Au4InGa2 in R-3m, (10-11)-oriented surface, thickness t = 7.3 Å by LDA => work function 4.80 eV
Si5GeSn4 in I-4m2, neutral Si-on-Sn antisite (site 1 of 2), simulation box of 30 atoms by r2SCAN+rVV10 => computed widest gap near the Fermi level 0.432 eV, computed gap between filled and empty levels 0.432 eV